When orthorhombic MgRuGa in Amm2 is calculated with PET-MAD-S 1.6 (machine-learned potential), the cell volume per atom is 14.7 A^3/atom. We ran LDA on monoclinic ordered Hg₀.₂Zn₀.₈S₀.₂Te₀.₅Se₀.₃ in C2 and found that its cell volume per atom is 24.5 A^3/atom. We ran PET-OMat-S (machine-learned potential) on tetragonal WFe₅Al₄ in P4/mmm (remark: doubtful: it relaxed to a cell whose proportions differ from the given one's by over 8%) and found that its cell volume per atom is 12.2 A^3/atom. When orthorhombic NiCo₃B₂ in Fmm2 is calculated with MACE-MPA-0 (machine-learned potential), the cell volume per atom is 8.7 A^3/atom. When YZnNiGe2 in I-4m2 is calculated with GGA-PBEsol, the cell volume per atom is 16.4 A^3/atom. We ran HSE on monoclinic ordered Mg₀.₇₅Zn₀.₂₅WO₄ in C2 and found that its cell volume per atom is 11.0 A^3/atom. When trigonal Ca₂IrZn₆ in P-3m1 is calculated with GGA-PBEsol, the cell volume per atom is 17.3 A^3/atom. We ran rVV10 on rhombohedral HfSnPtSe₆ in R3 and found that its cell volume per atom is 25.5 A^3/atom.